Computed values

monoclinic Li1 Na3 Ni1 O6 Se1 in C2, #5 was studied in r2SCAN+U, where its volume equals 10.1 A^3/atom.
Within r2SCAN+rVV10 shifted to the HSE06 gap, monoclinic As1 Cu1 K1 Rb1 in P2₁/m, #11 is found to have a real part of the refractive index at 589 nm with the electric field 33° off the a axis of 2.50, a principal index of refraction at λ = 589 nm with vibration direction 50° from c of 2.89 and a refractive index for 589 nm light polarised parallel to the b-axis of 3.26.
triclinic Cl10 Gd6 Rh1 in P-1, #2 was studied in r2SCAN+rVV10, where its average atomic basin volume of gadolinium from Bader analysis equals 18.3 Å^3, its average atomic basin volume of rhodium from Bader analysis equals 32.8 Å^3 and its average atomic basin volume of chlorine from Bader analysis equals 32.6 Å^3.
Within DFT (r2SCAN), rhombohedral Ag6 Zn7 in R-3m, #166 is found to have a mean Bader effective charge QB of Ag of -0.13 e and a mean Bader effective charge QB of Zn of 0.11 e.
monoclinic Ir1 S1 Sn3 in C2/c, #15 was studied in DFT (r2SCAN), where its electron DOS effective mass equals 0.39 m_0, its effective density of states for electrons at room temperature equals 6.1e+18 cm^-3, its energy offset of the second conduction band from the first equals 0.28 eV, its hole effective mass mh* equals 0.095 m_0, its valence band DOS mass equals 0.096 m_0 and its effective density of states in the valence band at room temperature equals 7.5e+17 cm^-3.
Within hybrid DFT (HSE06), orthorhombic Cl4 Rb2 Zn1 in Pnma, #62 is found to have a calculated band gap Eg of 5.98 eV.
Within DFT (r2SCAN), ScCuAuZn in F-43m is found to have an electron occupation of the 3d subshell per zinc atom of 10 and a band center ε_3d − EF of occupied Zn states of -7.41 eV.
trigonal Ga1 O6 Os1 Sr1 in P312, #149 was studied in r2SCAN shifted to the HSE06 gap, where its index of refraction at 589 nm for light polarized perpendicular to the c-axis equals 2.03 and its n (E ∥ c, λ = 589 nm) equals 2.42.